Simulation summary

| formula | symmetry | case | method | remark | result |
|---|---|---|---|---|---|
| Bi2Te2Se | R3m, #160 | sheet, 1-layer | RPBE+D3 | doubtful | electron affinity χ 4.20 eV |
| NbMn | R-3m | (10-10) surface, 6.0 Å film | DFT (PBE) | doubtful | mean nearest-neighbor separation 2.434 Å; z_max − z_min of the slab's atomic positions 5.048 Å; minimum nearest-neighbour distance 2.346 Å |
| (11-20) ordered Ga0.5Al0.5N surface | R3m, #160 | t_film = 7.9 Å | PET-OMat-S (machine-learned potential) | - | E_surf 2.01 J/m^2 |
| ordered WGe0.5Si1.5 | Amm2, #38 | - | DFT-LDA | - | density of electronic states g(E) within roughly 0.2 eV on either side of the Fermi level 0.122 states/eV per atom |